First-principles data

w-AlN, B_Al-N_i complex, charge +1, spin 1, about Cs symmetry, nucleus: N with 1 B at 1.61 Å and 3 Al at 1.90 to 1.96 Å, 2.45 Å from the atom with the most spin, mean of 2 alike by r2SCAN on HSE06 geometries (remark: the ground state is unsure) => ¹⁴N quadrupole coupling constant e²qQ/h 1.42 MHz, spin density integrated over the atom's Voronoi cell 0.045 electrons
Si2N2O (Cmc21), Al on Si's site next to Al on Si's site, charge 0, spin 1, about C1 symmetry, nucleus: N with 2 Si at 1.76 to 1.77 Å and 1 Al at 1.89 Å, 2.91 Å from the atom with the most spin by r2SCAN on HSE06 geometries => ¹⁴N quadrupole coupling constant e²qQ/h 3.42 MHz, spin density integrated over the atom's Voronoi cell 0.613 electrons
alpha-GaN, As_N-Li_Ga complex, charge -1, spin 1/2, about C3v symmetry, nucleus: N with 3 Ga at 1.89 to 1.90 Å and 1 Li at 1.96 Å, 3.05 Å from the atom with the most spin, mean of 3 alike by r2SCAN on HSE06 geometries => ¹⁴N quadrupole coupling constant e²qQ/h -1.79 MHz, spin density integrated over the atom's Voronoi cell 0.098 electrons
beta-Si3N4, vanadium substituting for silicon, charge -2, spin 3/2, about Cs symmetry, nucleus: N with 2 Si at 1.63 to 1.65 Å and 1 V at 1.98 Å, 1.98 Å from the atom with the most spin, mean of 2 alike by r2SCAN on HSE06 geometries => ¹⁴N quadrupole coupling constant e²qQ/h 1.27 MHz, spin density integrated over the atom's Voronoi cell 0.058 electrons